Simulation summary

Formula, Symmetry, Case, Method, Remark, Result
Ca3Sn2PbTe6, No. 12, -, GW (G₀W₀@r2SCAN), -, calculated minimum vertical band gap 0.739 eV
BaSrCdF6, No. 44, -, DFT (PBEsol), -, calculated energy band gap 4.72 eV
InGaAlP2As, No. 8, -, vdW-DF3-opt1, doubtful: it includes the strain energy of another functional's geometry, "E_mix (ref. Ga2AlP2As and In2AlP2As, both Cm) 8.128 meV/atom"
CaBi2ZrO6, No. 148, -, SG4, -, second-order elastic constant C13 39.51 GPa; second-order elastic constant C33 128.5 GPa; second-order elastic constant C44 46.03 GPa; Poisson's ratio (Voigt–Reuss–Hill average) 0.260; longitudinal sound velocity v_l (polycrystalline) 4.580 km/s; S-wave velocity of the polycrystalline material 2.609 km/s
Sr2GaSi, Amm2, -, DFT (PBEsol), -, volume 28.4 Å³ per atom
WB2, R-3m, -, r2SCAN+SOC, -, density of states within about 0.2 eV of the Fermi energy 0.290 states/eV per atom
Mg4IrAgSn2, No. 187, -, hybrid DFT (HSE06), -, density of states within about 0.2 eV of the Fermi energy 0.195 states/eV per atom
LaAlTe2, No. 6, uniaxially strained by -2.4% along [001], DFT (r2SCAN), -, E_strain 5.131 meV/atom; uniaxial stress σ (positive in tension) -2.357 GPa
Hg4S3Se, No. 139, -, DFT (r2SCAN), -, density of states within about 0.2 eV of the Fermi energy 0.432 states/eV per atom
Ge3Si2C3, No. 42, -, MACE-MPA-0 (machine-learned potential), -, volume 13.8 Å³ per atom
TaB, Cmcm, "+1.6% biaxial strain in the (001) plane, other dimensions held", hybrid DFT (HSE06), -, lowest optical-branch frequency at the BZ center (negative for an imaginary mode) 154.7 cm^-1
Cs3TaSe2Po2, No. 42, -, PBEsol+SOC, -, calculated energy band gap 1.30 eV
Mg5SSe4, No. 139, ε_biax = +0.75% in the (001) plane, DFT (PBEsol), without LO-TO splitting, top zone-centre optical mode 322 cm^-1
Na2GeCl4, No. 65, -, DFT (PBEsol), doubtful, effective mass of electrons 0.70 m0
SnGe5C2, No. 35, -, DFT (PBEsol), -, calculated energy band gap 0.00 eV
PdPtAgIn, No. 139, -, DFT (r2SCAN), -, density of states within about 0.2 eV of the Fermi energy 0.295 states/eV per atom
ZnHg3Se4, No. 121, -, DFT (PBEsol), -, formation energy from the elements -0.32 eV atom⁻¹
YSc2Ni3, No. 123, -, DFT (PBEsol), without LO-TO splitting, top zone-centre optical mode 271 cm^-1
Sn3ZrS7Te, No. 156, -, DFT (LDA), -, density of states within about 0.4 eV of the Fermi energy 0.156 states/eV per atom
AlSnTe3, No. 162, cell parameters taken from AlGeTe3, hybrid DFT (HSE06), -, calculated energy band gap 0.92 eV
BaSrCu2Ga2, P-3m1, -, hybrid DFT (HSE06), -, volume 26.1 Å³ per atom
MgSe, No. 160, -, SevenNet-l3i5 (machine-learned potential), -, volume 27.0 Å³ per atom
La2AsSe, P4/mmm, -, sX-LDA, -, calculated energy band gap 0.00 eV
Fr2NaGaClF5, No. 107, -, N12, -, calculated energy band gap 4.45 eV